DFT results

Crystal; System; Theory; Remark; Result
freestanding polar orthorhombic (Pmn2_1) HfO2 (011) slab with 4 cation layers; orientation given for a 3.4 × 5.1 × 3.8 Å bulk cell, uncapped, face labels follow the film's initial, as-cut polarization; r²SCAN+rVV10; "not checked against measurements; the film left that phase as it relaxed, and what it became depends on the search"; "surface excess energy per unit area relative to the parent crystal, averaged over both sides 1.273 J m⁻²; excess energy over the monoclinic bulk crystal (space group P21/c) 541.5 meV per cation; vacuum level difference between the polar faces (positive minus negative) 0.00 eV"
freestanding (111)-oriented Hf0.5Zr0.5O2 thin film 5 cation layers thick, cut from the ferroelectric orthorhombic Pca2_1 phase; polar axis along c, alternating Hf and Zr planes, 3 NH3 adsorbed per 45 Å² surface cell on each side; PBEsol on r²SCAN+rVV10 geometries; "not checked against measurements; includes the effect of the field from its faces' net charge"; "slab energy in excess of the bulk crystal and free NH3 at 0 K, divided by the total area of both surfaces 0.326 J m⁻²; relative energy (references: bulk monoclinic P21/c and free NH3, 0 K) 147.7 meV per cation; binding energy per adsorbed NH3 relative to the pristine film (negative for favorable binding) -0.967 eV"
freestanding (101)-oriented ZrO2 thin film 8 cation layers thick, cut from the ferroelectric orthorhombic Pca2_1 phase; polar c axis, +3% in-plane biaxial strain, unpassivated; r²SCAN on r²SCAN+rVV10 geometries; "not checked against measurements; includes the effect of the field from its faces' net charge; it may have no barrier to the lower form; only metastable"; "surface excess energy per unit area, averaged over both sides and referenced to the equally strained crystal 1.654 J m⁻²; E − E_bulk(monoclinic P21/c, unstrained) 608.7 meV per cation"